Computed values

compound; case; theory; remark; initial-state Zn 1s binding-energy shift (relative to its element's mean in the defect-free film) [eV]; initial-state Zn 1s binding-energy shift (relative to the same atom without the defect) [eV]
amorphous InGaZnO4 of low density (4.75 g/cm³); "Zn atom (bonded to 4 O; 2.63 Å from the defect) at interstitial H (charge -1; as a hydroxyl; nearest metals Ga at 2.4 Å, Zn at 2.6 Å, In at 2.6 Å, Ga at 3.0 Å and Ga at 3.1 Å)"; r2SCAN; "not checked against measurements; a learned potential made the glass; metals trap two of the electrons, and in HSE06 such forms are almost never as stable as charge +1; includes a lasting rearrangement of the glass; without the cell's charged background, about 0.2 eV higher per unit of positive charge; with the core hole its sign may differ"; 0.36; 0.93
a-In-Zn-O (cation ratio In:Zn = 1:3); "Zn atom (bonded to 4 O; 3.35 Å from the defect) (the higher in shift of 2 such) at an O vacancy (charge +2; the missing O was bonded to 1 In and 3 Zn; nearest metals Zn at 1.7 Å, In at 2.0 Å, Zn at 2.6 Å, Zn at 3.1 Å and Zn at 3.2 Å)"; r2SCAN; "not checked against measurements; a learned potential made the glass; without the cell's charged background, about 0.2 eV higher per unit of positive charge; with the core hole its sign may differ"; 0.17; 0.11
amorphous mixed oxide of indium, gallium and zinc in the atomic proportions 2:1:1; "Zn atom (bonded to 4 O; to 5 O without the defect; 4.00 Å from the defect) at an O vacancy (charge +2; the missing O was bonded to 2 In, 1 Ga and 1 Zn; nearest metals Zn at 2.2 Å, Ga at 2.4 Å, In at 2.4 Å, In at 2.6 Å and Zn at 3.5 Å)"; r2SCAN; "not checked against measurements; a learned potential made the glass; without the cell's charged background, about 0.2 eV higher per unit of positive charge; with the core hole its sign may differ"; 0.41; 0.43
amorphous mixed oxide of indium, gallium and zinc in the atomic proportions 5:1:6; "Zn atom (bonded to 4 O; to 5 O without the defect; 2.27 Å from the defect) at an O vacancy (charge 0; the missing O was bonded to 2 In, 1 Ga and 1 Zn; nearest metals Ga at 1.6 Å, In at 1.8 Å, Zn at 2.3 Å, In at 2.7 Å and In at 3.5 Å)"; r2SCAN; "not checked against measurements; a learned potential made the glass; with the core hole its sign may differ"; 0.53; 0.80
amorphous mixed oxide of indium, gallium and zinc in the atomic proportions 1:1:2; "Zn atom (with a share of the trapped electrons; neighbours O at 1.95, 2.03 and 2.03 Å; nearest metal Zn at 2.40 Å; 1.72 Å from the defect) at an O vacancy (charge 0; the missing O was bonded to 1 In, 1 Ga and 2 Zn; nearest metals Zn at 1.6 Å, Zn at 1.7 Å, In at 2.1 Å, Ga at 2.9 Å and Ga at 3.7 Å)"; r2SCAN; "not checked against measurements; a learned potential made the glass; includes a lasting rearrangement of the glass; with the core hole its sign may differ"; 0.34; 0.39
amorphous mixed oxide of indium, gallium and zinc in the atomic proportions 3:1:2; "Zn atom (bonded to 4 O; 3.67 Å from the defect) at an O vacancy (charge +2; the missing O was bonded to 2 In and 2 Zn; nearest metals Zn at 1.9 Å, In at 2.2 Å, In at 2.3 Å, Zn at 2.5 Å and In at 3.6 Å)"; r2SCAN; "not checked against measurements; a learned potential made the glass; without the cell's charged background, about 0.2 eV higher per unit of positive charge; with the core hole its sign may differ"; 0.35; 0.09
amorphous mixed oxide of indium, gallium and zinc in the atomic proportions 1:1:4; "Zn atom (bonded to 4 O; to 5 O without the defect; 2.49 Å from the defect) at an O vacancy holding one H (charge +1; as H on metal; the missing O was bonded to 1 Ga and 3 Zn; nearest metals Ga at 1.7 Å, Zn at 1.9 Å, Zn at 2.5 Å, Zn at 2.6 Å and Zn at 3.2 Å)"; r2SCAN; "not checked against measurements; a learned potential made the glass; includes a lasting rearrangement of the glass; without the cell's charged background, about 0.2 eV higher per unit of positive charge; with the core hole its sign may differ"; -0.02; -0.03
amorphous mixed oxide of indium, gallium and zinc in the atomic proportions 5:1:3; "Zn atom (bonded to 4 O; 3.39 Å from the defect) at an O vacancy (charge 0; the missing O was bonded to 1 Ga and 2 Zn; nearest metals Ga at 1.6 Å, Zn at 1.7 Å, Zn at 1.7 Å, Zn at 3.0 Å and Zn at 3.2 Å)"; r2SCAN; "not checked against measurements; a learned potential made the glass; with the core hole its sign may differ"; 0.12; -0.07
amorphous In-Ga-Zn oxide (In:Ga:Zn = 1:4:1); "Zn atom (bonded to 4 O; 3.03 Å from the defect) at an O vacancy holding two H (charge +2; as one H on metal and a hydroxyl; the missing O was bonded to 1 In and 2 Ga; nearest metals Ga at 1.6 Å, Ga at 2.0 Å, In at 2.6 Å, Ga at 3.2 Å and Ga at 3.3 Å)"; r2SCAN; "not checked against measurements; a learned potential made the glass; without the cell's charged background, about 0.2 eV higher per unit of positive charge; with the core hole its sign may differ"; 0.37; -0.01
amorphous mixed oxide of indium, gallium and zinc in the atomic proportions 2:1:2; "Zn atom (bonded to 4 O; 3.43 Å from the defect) at an O vacancy holding one H (charge -1; as H on metal; the missing O was bonded to 1 In, 1 Ga and 1 Zn; nearest metals Ga at 1.8 Å, Zn at 2.0 Å, In at 2.5 Å, Zn at 3.0 Å and Zn at 3.3 Å)"; r2SCAN; "not checked against measurements; a learned potential made the glass; it may ionize in a larger cell; metals trap two of the electrons, and in HSE06 such forms are almost never as stable as charge +1; includes a lasting rearrangement of the glass; without the cell's charged background, about 0.2 eV higher per unit of positive charge; with the core hole its sign may differ"; 0.62; 0.58